We ran DFT-PBEsol on ordered Zr0.5Ti0.5Zn2 (#47) (remark: without LO-TO splitting) and found that its highest-frequency Γ mode without LO–TO splitting is 263 cm⁻¹.
We ran WC on ZrIrP (#189) and found that its electronic DOS in a window of about ±0.2 eV centered on the Fermi energy is 0.696 states/eV per atom.
When LaRh2B2O (#139) is calculated with DFT (LDA), the electronic DOS in a window of about ±0.2 eV centered on the Fermi energy is 0.360 states/eV per atom.
When Ga3Al4P6As (R3m) (on the lattice of Ga3Al4P6Sb) is calculated with DFT (LDA), the computed minimum direct band gap is 1.321 eV.
When PdInBi (#186) is calculated with DFT-HSE06, the average volume per atom is 24.2 Å³ per atom.
We ran DFT-PBEsol on Pd6InSb (P-6m2) and found that its compression modulus is 177 GPa.
We ran DFT-PBEsol on Ti2Nb2N3 (#139) and found that its average volume per atom is 11.1 Å³ per atom.
We ran DSH on Sc3Y2GaN6 (P-6m2) and found that its computed Eg is 2.82 eV.